Crystal	Space group	System	Method	Remark	Result
Ti5Ni3	P4/mmm	(110) surface, 10.5 Å film	DFT-LDA	-	mean density of states in a window of roughly ±0.2 eV centred on EF 1.287 states/eV per atom
PdAgZn2	Fm-3m	(110)-oriented surface, 10.8 Å thick	r2SCAN meta-GGA	-	surface formation energy 1.13 J m⁻²
strontium aluminum niobate (Sr2AlNbO6)	Fm-3m	Sn incorporated on the Nb sublattice, 1 of 4 replaced	LC-ωPBE	doubtful: the k-mesh, or the interpolation on it, may be too coarse	computed largest Eg near the Fermi energy 7.138 eV; cell spin magnetic moment 0.500 μ_B
Nb2Ir2GaBi	I-42d	-	HSE06 hybrid DFT	-	ΔHf -0.57 eV/atom
LiHAlPO5	P-1	Sn incorporated on the P sublattice, 1 of 4 replaced	r²SCAN+D3(BJ)	-	energy of substitution 7.18 eV
AgTl3Te2	P2_1/c	Pb incorporated on the Tl sublattice (12-fold site), 1 of 12 replaced	HSE06 hybrid DFT	-	computed largest Eg near the Fermi energy 0.901 eV; computed gap between the highest occupied and lowest unoccupied levels 0.000 eV
ZrSi3S8	P-3m1	-	r²SCAN+D3(BJ)	-	V/N 19.4 A^3/atom
CsRbIn2Br4	C2	-	r2SCAN meta-GGA	-	electron effective mass m* 0.66 m_e
MgFe2	P6_3/mmc	-	EAM (force field)	-	lowest optical phonon frequency at Γ (imaginary shown as negative) 109.1 cm-1
KH3Cu2Se2O10	C2/m	neutral H vacancy (2-fold site), supercell of 36 atoms	r2SCAN meta-GGA	doubtful: the moment doesn't fit the electron count, so bands are partly filled on this k-mesh	cell spin magnetic moment 3.495 μ_B; largest local spin magnetic moment μ_spin 0.615 μ_B
Mg2Pt5Sb	Pbam	neutral Pt vacancy (site 2 of 3), supercell of 32 atoms	r²SCAN+SOC	-	mean density of states in a window of roughly ±0.4 eV centred on EF 0.348 states/eV per atom
V4AuSiC2	P-6m2	(11-20) surface, 4.4 Å film	HSE06 hybrid DFT	-	mean density of states in a window of roughly ±0.2 eV centred on EF 0.367 states/eV per atom
Sr2OTe	P4/nmm	neutral Sr vacancy (10-fold site), supercell of 32 atoms	HSE06 hybrid DFT	-	average displacement of first-nearest-neighbor atoms away from the defect site 1.292 Å; maximum host-atom displacement 1.292 Å
Ta2MoPd	P4/mmm	-	r2SCAN meta-GGA	-	a 3.255 Å; cell length c 6.263 Å
rock-salt scandium nitride	-	Re incorporated on the Sc sublattice, 1 of 16 replaced	PET-OMat-S+D3(BJ) (machine-learned potential)	-	energy of substitution 4.33 eV
Rb4K4Ag4AsP3	Cm	-	GGA-PBEsol	-	E_mix (ref. RbKAgP and RbKAgAs, both P21/m) 0.582 meV/atom
Zn2Si2PAs3	C2	-	HSE06 hybrid DFT	-	V/N 20.9 A^3/atom
Sc3Ir2NiSn3	P-62m	In incorporated on the Sn sublattice, 11.1% In-doped	r2SCAN meta-GGA	-	a 7.533 Å; cell length c 3.313 Å; ⟨dNN⟩ (dopant site, 4-fold coordination) 2.736 Å; volume change per atom -0.146 %
ScMo3Fe8	P3m1	V substituting for Mo (next to 12 Fe and 4 Mo), 1 in 9	r2SCAN meta-GGA	doubtful	mean density of states in a window of roughly ±0.4 eV centred on EF 0.814 states/eV per atom; spin polarisation of the electronic states near the Fermi level 15.13 %; cell spin magnetic moment 55.91 μ_B; largest local spin magnetic moment μ_spin 2.720 μ_B
GaAl6P3As4	Imm2	neutral Ga-on-As antisite (site 4 of 4), 28-atom cell, from the pure elements	r²SCAN+D4	-	formation energy 3.33 eV
In5GaP3Sb3	P3m1	Sn substituting for Sb (site 1 of 3), 1 in 9	SevenNet-l3i5+D3(BJ) (machine-learned potential)	-	energy of substitution 0.32 eV
Mn2FeAl3	P4/mmm	-	PBEsol+SOC	-	net magnetic moment μ 0.69 Bohr magnetons per atom
CdInPS	R3m	(11-20)-oriented surface, 4.1 Å thick	HSE03	-	ionization energy 6.10 eV
Ta7GeCo4	Immm	two solute atoms near each other	HSE06 hybrid DFT	doubtful: the average over energy may be far from the value at the Fermi level itself, and can even change the other way	mean density of states in a window of roughly ±0.4 eV centred on EF 0.605 states/eV per atom